Calculated properties

Compound  Symmetry  Case  observed  Functional  Remark  Result
hexagonal gallium monotelluride  -  point defect Sn_Te, substituted fraction x = 1/16  -  SevenNet-0+D3(BJ) (machine-learned potential)  -  substitution energy 1.16 eV
orthorhombic-I zirconium(IV) oxide(010) slab  -  5.0 Å thick film  ZrO2 (phase not stated): electron affinity = 2.5 eV  r2SCAN  -  electron affinity 3.32 eV
Ca2Ta2O7  C2/m  (110) surface, 16.3 Å film  -  r2SCAN  -  electron affinity 2.24 eV
MgCu3Zn2  -  (10-10) film, about 11 Å thick, with Ni for the outermost Cu  -  vdW-DF2  -  work function 4.02 eV
W2MoCrN4  P-6m2, no. 187  -  -  r2SCAN  -  density of states within about 0.4 eV of the Fermi level 0.528 states/eV per atom
nickel monosilicide(110) slab  Pmmn, no. 59  8.8 Å thick film  NiSi (Pnma): work function = 4.7 eV  r2SCAN  -  work function 4.83 eV
MgIn6Sn2  P-3m1, no. 164  -  -  PBEsol  -  lowest optical phonon at the zone centre (negative if imaginary) 18.09 cm⁻¹
CrAu8Ag2(001) slab  P-1, no. 2  15.1 Å thick film  -  PET-OMat-S (machine-learned potential)  not the ground state  surface energy 0.93 J/m²
Ag9Cu(110) slab  Pmmm, no. 47  9.3 Å thick film  -  HSE12s  doubtful: it includes the strain energy of another functional's geometry  surface energy 0.78 J/m²
CuMnSeTe  Cm, no. 8  point defect Mn_Cu×, supercell of 32 atoms  -  PBEsol+DMFT  -  largest lasting moment of a d shell in the paramagnet 4.239 μB; largest instantaneous moment of a d shell 4.306 μB
Pd3AuBi2Sb6  R-3  -  -  PBEsol  -  density of states within about 0.4 eV of the Fermi level 0.410 states/eV per atom
Pt5Au4  I4/mmm, no. 139  -  -  HSE06  -  density of states within about 0.2 eV of the Fermi level 0.430 states/eV per atom
Fe8GaSn5Ge2  I4/mmm  -  -  PBEsol  -  volume 13.5 Å³ per atom
HfSnS2Te2  P3m1, no. 156  point defect Vac_S× (next to 3 Hf), supercell of 24 atoms  -  LDA  -  density of states within about 0.4 eV of the Fermi level 0.446 states/eV per atom
Sb2SSe2  R3m  As substituting for S, 1 in 7  -  r²SCAN+D3(BJ)  -  substitution energy 1.03 eV
LaCu2Bi2S2O4  C2/m  B substituting for S, 1 in 8  -  HSE06+D3(BJ)  -  substitution energy 2.61 eV
Be2H4BNO3F2  R3, no. 146  point defect Sn_B, substituted fraction x = 1/4  -  rVV10  -  net spin moment of the cell 1 μB
barium nickel trioxide(11-20) slab  P6_3mc, no. 186  11.2 Å thick film  -  OFR2  -  electron affinity 3.82 eV
K2MnCl4Br2  I4/mmm  Re substituting for Mn, 1 in 4  -  r²SCAN+rVV10  -  calculated widest gap near the Fermi level 0.405 eV; calculated gap between filled and empty levels 0.368 eV
Gd2O2Te  I4/mmm  (101) surface, 11.2 Å film  -  PBEsol  -  ionization energy 2.75 eV
CoPdP  P4/nmm  (100) surface, 8.9 Å film  -  r²SCAN+rVV10  -  surface energy 2.09 J/m²
ordered In0.5Ga0.5S  I4/mcm, no. 140  point defect Si_Ga, substituted fraction x = 1/8  -  AM05  doubtful: it includes the strain energy of another functional's geometry  substitution energy 0.24 eV
stannite Cu2HgSiTe4  I-42m  (100) surface, 15.2 Å film  -  HSE12  -  electron affinity 4.62 eV
Mo9NiSi6  C2, no. 5  point defect Vac_Si× (next to 8 Mo and 2 Si), supercell of 32 atoms  -  HSE06  -  density of states within about 0.4 eV of the Fermi level 0.411 states/eV per atom
Zr6CO2  P-31m  (10-10) surface, 14.6 Å film  -  HSE06  doubtful: it includes the strain energy of another functional's geometry  surface energy 1.63 J/m²
Hf3Si2  P4/mbm, no. 127  -  -  optB86b-vdW  -  density of states within about 0.4 eV of the Fermi level 0.669 states/eV per atom
rhombohedral Al6Ge5  #167  bismuth-on-aluminum substitution, on 1 of 24 sublattice sites  -  r2SCAN  -  substitution energy 1.72 eV
Ti2WC2  R3m  Mo substituting for W, 25% Mo  -  MS-PBEl  -  density of states within about 0.4 eV of the Fermi level 0.325 states/eV per atom
Sc2BiSe(10-10) slab  R-3m, no. 166  6.9 Å thick film  -  HSE06  -  calculated band gap 0.00 eV
BaCa2Sn(110) slab  Cmcm, no. 63  9.5 Å thick film  -  PET-OMat-S (machine-learned potential)  -  surface energy 0.50 J/m²
AsNbO4  Pc, no. 7  point defect P_O (site 3 of 4), substituted fraction x = 1/16  -  HSE06  -  lattice constant a 5.301 Å; lattice constant b 5.509 Å; lattice constant c 5.787 Å; mean distance from the doped site to its 2 nearest neighbours 2.297 Å; change in volume per atom 5.679 %
PtTeCl2  P2_1/m, no. 11  point defect Sb_Pt, substituted fraction x = 1/8  -  r2SCAN  -  net spin moment of the cell 1 μB; largest spin moment on one atom 0.157 μB